Calculations on orthorhombic VMnNiPt (space group Pmmm, orthorhombic) with r2SCAN meta-GGA yield a number of electrons in occupied 5d states per Pt atom of 9.0 and an occupied Pt 5d band centre relative to E_F of -4.23 eV.
With r2SCAN meta-GGA, we obtain for monoclinic NdTmS3 (space group P21/m, monoclinic) a number of electrons in occupied 5d states per Nd atom of 1.8, a number of electrons in occupied 5d states per Tm atom of 1.8, a number of electrons in occupied 3p states per S atom of 4.7 and a centroid of the occupied S 3p PDOS (E_VBM = 0) of -2.25 eV.
With r2SCAN+rVV10, we obtain for monoclinic C7H6ClNO3S (space group P21/c, monoclinic) a number of electrons in occupied 2p states per N atom of 1.8, a centroid of the occupied N 2p PDOS (E_VBM = 0) of -8.26 eV, a number of electrons in occupied 3p states per S atom of 2.7, a centroid of the occupied S 3p PDOS (E_VBM = 0) of -4.88 eV, a number of electrons in occupied 3p states per Cl atom of 5.1 and a centroid of the occupied Cl 3p PDOS (E_VBM = 0) of -2.62 eV.
With r2SCAN meta-GGA, we obtain for orthorhombic PbEr2S4 (space group Pnma, orthorhombic) a number of electrons in occupied 6s states per Pb atom of 2.0, a centroid of the occupied Pb 6s PDOS (E_VBM = 0) of -6.67 eV, a number of electrons in occupied 6p states per Pb atom of 1.4, a number of electrons in occupied 5d states per Er atom of 1.8, a number of electrons in occupied 3p states per S atom of 4.8 and a centroid of the occupied S 3p PDOS (E_VBM = 0) of -1.77 eV.
Calculations on hexagonal ZrTiGe (space group P-62m, hexagonal) with r2SCAN meta-GGA yield a number of electrons in occupied 4d states per Zr atom of 3.2, an occupied Zr 4d band centre relative to E_F of -1.56 eV, a number of electrons in occupied 3d states per Ti atom of 2.9, an occupied Ti 3d band centre relative to E_F of -1.26 eV, a number of electrons in occupied 4s states per Ge atom of 1.3 and an occupied Ge 4s band centre relative to E_F of -8.88 eV.
With r2SCAN meta-GGA, we obtain for La2ScCu3Ge4 (space group P-4m2) a number of electrons in occupied 3d states per Cu atom of 9.7, an occupied Cu 3d band centre relative to E_F of -3.38 eV, a number of electrons in occupied 4s states per Ge atom of 1.4, an occupied Ge 4s band centre relative to E_F of -8.55 eV, a number of electrons in occupied 4p states per Ge atom of 3.1 and an occupied Ge 4p band centre relative to E_F of -2.69 eV.
Calculations on tetragonal Cs2RuCl4F2 (space group I4/mmm, tetragonal) with r2SCAN+rVV10 yield a number of electrons in occupied 2p states per F atom of 5.5 and a centroid of the occupied F 2p PDOS (E_VBM = 0) of -4.60 eV.
With r2SCAN meta-GGA, we obtain for cubic MgGa3 (space group Pm-3m, cubic) a number of electrons in occupied 4s states per Ga atom of 1.3, an occupied Ga 4s band centre relative to E_F of -5.71 eV, a number of electrons in occupied 4p states per Ga atom of 2.2 and an occupied Ga 4p band centre relative to E_F of -3.97 eV.
With r2SCAN meta-GGA, we obtain for Ti2CoPt (space group P2/m) a number of electrons in occupied 3d states per Ti atom of 2.9, an occupied Ti 3d band centre relative to E_F of -2.31 eV, a number of electrons in occupied 3d states per Co atom of 7.8, an occupied Co 3d band centre relative to E_F of -2.57 eV, a number of electrons in occupied 5d states per Pt atom of 8.9 and an occupied Pt 5d band centre relative to E_F of -4.35 eV.
With r2SCAN meta-GGA, we obtain for cubic Cu4InGa (space group F-43m, cubic) a number of electrons in occupied 3d states per Cu atom of 9.7, an occupied Cu 3d band centre relative to E_F of -3.07 eV, a number of electrons in occupied 5s states per In atom of 1.2, an occupied In 5s band centre relative to E_F of -6.00 eV, a number of electrons in occupied 5p states per In atom of 2.4 and an occupied In 5p band centre relative to E_F of -4.16 eV.
Calculations on orthorhombic SrAu3Ga5 (space group Cmcm, orthorhombic) with r2SCAN meta-GGA yield a number of electrons in occupied 5d states per Au atom of 9.6, an occupied Au 5d band centre relative to E_F of -5.41 eV, a number of electrons in occupied 4s states per Ga atom of 1.2, an occupied Ga 4s band centre relative to E_F of -6.47 eV, a number of electrons in occupied 4p states per Ga atom of 2.3 and an occupied Ga 4p band centre relative to E_F of -3.97 eV.
Calculations on cubic MoCrMnGa (space group F-43m, cubic) with r2SCAN meta-GGA yield a number of electrons in occupied 4d states per Mo atom of 5.4, an occupied Mo 4d band centre relative to E_F of -2.70 eV, a number of electrons in occupied 3d states per Cr atom of 5.0, an occupied Cr 3d band centre relative to E_F of -2.17 eV, a number of electrons in occupied 3d states per Mn atom of 5.6 and an occupied Mn 3d band centre relative to E_F of -2.89 eV.
With r2SCAN+U, we obtain for tetragonal CaBiFe2O6 (space group I4mm, tetragonal) a number of electrons in occupied 2p states per O atom of 5.1 and an occupied O 2p band centre relative to E_F of -2.83 eV.
Calculations on orthorhombic LaNiCu2Zn (space group Imm2, orthorhombic) with r2SCAN meta-GGA yield a number of electrons in occupied 5d states per La atom of 2.5, an occupied La 5d band centre relative to E_F of -2.46 eV, a number of electrons in occupied 4f states per La atom of 0.2, an occupied La 4f band centre relative to E_F of -1.81 eV, a number of electrons in occupied 3d states per Ni atom of 9.0 and an occupied Ni 3d band centre relative to E_F of -1.69 eV.
Calculations on orthorhombic Sr3Cu2Al2 (space group Pbcm, orthorhombic) with r2SCAN meta-GGA yield a number of electrons in occupied 3d states per Cu atom of 9.8, an occupied Cu 3d band centre relative to E_F of -3.09 eV, a number of electrons in occupied 3p states per Al atom of 3.2 and an occupied Al 3p band centre relative to E_F of -1.52 eV.
Calculations on tetragonal PuPd6Hg (space group P4/mmm, tetragonal) with r2SCAN meta-GGA yield a number of electrons in occupied 5d states per Hg atom of 9.9 and an occupied Hg 5d band centre relative to E_F of -7.26 eV.
Calculations on Fe2NiPd6 (space group Fmmm) with r2SCAN meta-GGA yield a number of electrons in occupied 3d states per Fe atom of 6.4, an occupied Fe 3d band centre relative to E_F of -4.04 eV, a number of electrons in occupied 3d states per Ni atom of 8.8, an occupied Ni 3d band centre relative to E_F of -1.92 eV, a number of electrons in occupied 4d states per Pd atom of 9.3 and an occupied Pd 4d band centre relative to E_F of -3.06 eV.
With r2SCAN+U, we obtain for orthorhombic Rb2TlCo2F7 (space group Imm2, orthorhombic) a number of electrons in occupied 3d states per Co atom of 7.1, a centroid of the occupied Co 3d PDOS (E_VBM = 0) of -2.13 eV, a number of electrons in occupied 2p states per F atom of 5.7 and a centroid of the occupied F 2p PDOS (E_VBM = 0) of -3.35 eV.
Calculations on NiBi2 (space group C2/m) with r2SCAN meta-GGA yield a number of electrons in occupied 3d states per Ni atom of 8.9, an occupied Ni 3d band centre relative to E_F of -1.93 eV, a number of electrons in occupied 6s states per Bi atom of 1.9, an occupied Bi 6s band centre relative to E_F of -10.98 eV, a number of electrons in occupied 6p states per Bi atom of 3.2 and an occupied Bi 6p band centre relative to E_F of -3.13 eV.
Calculations on rhombohedral PdPt2Bi2 (space group R-3m, rhombohedral) with r2SCAN meta-GGA yield a number of electrons in occupied 6p states per Bi atom of 3.1 and an occupied Bi 6p band centre relative to E_F of -3.66 eV.
Calculations on tetragonal Sr2Rh3IrSn4 (space group P-4m2, tetragonal) with r2SCAN meta-GGA yield a number of electrons in occupied 4d states per Rh atom of 8.6, an occupied Rh 4d band centre relative to E_F of -2.36 eV, a number of electrons in occupied 5d states per Ir atom of 8.3, an occupied Ir 5d band centre relative to E_F of -2.58 eV, a number of electrons in occupied 5s states per Sn atom of 1.4 and an occupied Sn 5s band centre relative to E_F of -7.87 eV.
Calculations on orthorhombic Ca2CoRhN2 (space group Pmmm, orthorhombic) with r2SCAN meta-GGA yield a number of electrons in occupied 3d states per Co atom of 7.6, an occupied Co 3d band centre relative to E_F of -2.44 eV, a number of electrons in occupied 4d states per Rh atom of 8.0, an occupied Rh 4d band centre relative to E_F of -2.60 eV, a number of electrons in occupied 2p states per N atom of 4.4 and an occupied N 2p band centre relative to E_F of -4.34 eV.
With r2SCAN meta-GGA, we obtain for tetragonal Ti6ZnAl (space group P4/mmm, tetragonal) a number of electrons in occupied 3d states per Ti atom of 3.0, an occupied Ti 3d band centre relative to E_F of -1.21 eV, a number of electrons in occupied 3d states per Zn atom of 9.9, an occupied Zn 3d band centre relative to E_F of -7.01 eV, a number of electrons in occupied 3p states per Al atom of 2.7 and an occupied Al 3p band centre relative to E_F of -2.42 eV.
With r2SCAN+U, we obtain for orthorhombic SrMg2NiF8 (space group Cmmm, orthorhombic) a number of electrons in occupied 3d states per Ni atom of 8.1, a centroid of the occupied Ni 3d PDOS (E_VBM = 0) of -1.41 eV, a number of electrons in occupied 2p states per F atom of 5.8 and a centroid of the occupied F 2p PDOS (E_VBM = 0) of -2.38 eV.
With r2SCAN+rVV10, we obtain for monoclinic Rb3Sr2PaS6 (space group C2/m, monoclinic) a number of electrons in occupied 4p states per Rb atom of 6.0, a centroid of the occupied Rb 4p PDOS (E_VBM = 0) of -9.85 eV, a number of electrons in occupied 6d states per Pa atom of 2.8, a number of electrons in occupied 5f states per Pa atom of 1.6, a centroid of the occupied Pa 5f PDOS (E_VBM = 0) of -0.62 eV and a number of electrons in occupied 3p states per S atom of 5.0.
Calculations on hexagonal AmReH9 (space group P63/mmc, hexagonal) with r2SCAN meta-GGA yield a number of electrons in occupied 1s states per H atom of 1.0 and a centroid of the occupied H 1s PDOS (E_VBM = 0) of -5.56 eV.
Calculations on monoclinic Ba8PdAs2 (space group C2/m, monoclinic) with r2SCAN meta-GGA yield a number of electrons in occupied 5p states per Ba atom of 6.0, an occupied Ba 5p band centre relative to E_F of -14.60 eV, a number of electrons in occupied 4d states per Pd atom of 9.7, an occupied Pd 4d band centre relative to E_F of -2.98 eV, a number of electrons in occupied 4s states per As atom of 1.9 and an occupied As 4s band centre relative to E_F of -10.04 eV.
Calculations on orthorhombic LaCoNb2N4 (space group Cmcm, orthorhombic) with r2SCAN meta-GGA yield a number of electrons in occupied 5d states per La atom of 1.5, an occupied La 5d band centre relative to E_F of -4.43 eV, a number of electrons in occupied 4f states per La atom of 0.3, an occupied La 4f band centre relative to E_F of -2.78 eV, a number of electrons in occupied 3d states per Co atom of 7.6 and an occupied Co 3d band centre relative to E_F of -2.59 eV.
With r2SCAN meta-GGA, we obtain for tetragonal Ba2In4GaGe3 (space group P-4m2, tetragonal) a number of electrons in occupied 4s states per Ga atom of 1.3, an occupied Ga 4s band centre relative to E_F of -5.96 eV, a number of electrons in occupied 4p states per Ga atom of 2.3, an occupied Ga 4p band centre relative to E_F of -2.79 eV, a number of electrons in occupied 4s states per Ge atom of 1.4 and an occupied Ge 4s band centre relative to E_F of -8.54 eV.
Calculations on monoclinic NaLaCl4 (space group C2/c, monoclinic) with r2SCAN+rVV10 yield a number of electrons in occupied 5d states per La atom of 1.5, a number of electrons in occupied 4f states per La atom of 0.2, a centroid of the occupied La 4f PDOS (E_VBM = 0) of -1.01 eV, a number of electrons in occupied 3p states per Cl atom of 5.5 and a centroid of the occupied Cl 3p PDOS (E_VBM = 0) of -1.25 eV.
With r2SCAN+U+rVV10, we obtain for ScVO2Br2 (space group Pmm2) a number of electrons in occupied 3d states per Sc atom of 1.3, a centroid of the occupied Sc 3d PDOS (E_VBM = 0) of -3.81 eV, a number of electrons in occupied 3d states per V atom of 3.2, a centroid of the occupied V 3d PDOS (E_VBM = 0) of -2.24 eV, a number of electrons in occupied 2p states per O atom of 5.0 and a centroid of the occupied O 2p PDOS (E_VBM = 0) of -4.12 eV.
With r2SCAN meta-GGA, we obtain for monoclinic GdBiO3 (space group Cm, monoclinic) a number of electrons in occupied 6p states per Bi atom of 1.5, a centroid of the occupied Bi 6p PDOS (E_VBM = 0) of -2.72 eV, a number of electrons in occupied 2p states per O atom of 4.9 and a centroid of the occupied O 2p PDOS (E_VBM = 0) of -1.66 eV.